Calculated properties

When Li2BeSiO4 [Pc] (at 300 K) is calculated with r2SCAN, the frequency ω at which the normalized cumulative κ_L of 100 nm grains reaches 50% is 149 cm-1 and the frequency ω at which the normalized cumulative κ_L of 100 nm grains reaches 90% is 292 cm-1.
We ran r²SCAN and r²SCAN+rVV10 on Mg2CdSe3 [Cc, No. 9] (remark: signs depend on the cell's orientation) and found that its ionic Pockels coefficient r33 is 0.26 pm/V, its ionic Pockels coefficient r21 is 0.11 pm/V, its ionic Pockels coefficient r62 is 0.03 pm/V, its ionic Pockels coefficient r11 is 0.03 pm/V, its ionic Pockels coefficient r23 is -0.05 pm/V and its ionic Pockels coefficient r42 is -0.05 pm/V.
We ran r²SCAN+SOC on hole-type charge carriers in Tl2HgSnSe4 [I-42m, No. 121] (remark: The undoped crystal's own electrons and holes change the coefficient by 10 μV/K or more up to 10¹⁹ per cm³ at 900 K, and the second set's often at heavier doping and lower temperature too. Those values hang on the gap, and on giving electrons and holes the same relaxation time. r2SCAN usually makes a gap too narrow. HSE06 gives these bands a gap of 0.91 eV) and found that its maximum power factor divided by relaxation time at 300 K is 3.4 ×10¹⁰ W/(m K² s), its maximum power factor divided by relaxation time at 600 K is 8.5 ×10¹⁰ W/(m K² s) and its maximum power factor divided by relaxation time at 900 K is 14 ×10¹⁰ W/(m K² s).
When ZnCoCr4O8 [F-43m, No. 216] (at 600 K) is calculated with r²SCAN+U, the upper cut-off frequency enclosing 50% of the integrated spectral thermal conductivity κ(ω) is 81 cm-1 and the upper cut-off frequency enclosing 90% of the integrated spectral thermal conductivity κ(ω) is 239 cm-1.